InGaSe2 [P-3m1] | PBE+D3(BJ) | hole conductivity effective mass (directional harmonic mean): 0.135 m0
BiSbSeTe2 [R3m, No. 160], two-dimensional crystal, 3 layers | PBE+D3(BJ) (remark: doubtful: the gap is so narrow that the bands may be inverted) | hole conductivity effective mass (directional harmonic mean): 0.278 m0